{"compound": "TiRh2Al", "space_group": "P4/mmm", "method": "DFT (r2SCAN)", "volume [Å³/atom]": 14.0}